With PBE, we obtain for the omega-phase titanium(11-20) surface (9.0-Å-thick slab) a vacuum work function of 3.76 eV. As measured, Ti (hcp, P63/mmc) has a work function of 4.33 eV.
Calculations on tungstenite (tungsten disulfide) (P63/mmc, no. 194) with SevenNet-0 (machine-learned potential) (remark: doubtful: it includes the strain energy of another functional's geometry) yield a heat of formation of -0.87 eV/atom. In experiments on WS2 (P63/mmc), the formation enthalpy is -62 kcal/mol, or -0.896 eV/atom (298 K).
With PBEsol, we obtain for the ordered AlAs0.5Sb0.5(11-20) surface (P3m1, no. 156) (8.4-Å-thick slab) a mean nearest-neighbor separation of 2.491 angstrom, a z_max − z_min of the slab's atomic positions of 7.225 angstrom and a minimum distance between any two atoms of 2.419 angstrom.
Calculations on the CoNiGeSi(010) surface (Pmc21, no. 26) (11.7-Å-thick slab) with vdW-DF2 (remark: doubtful: it includes the strain energy of another functional's geometry) yield an E_surf of 1.52 J/m^2.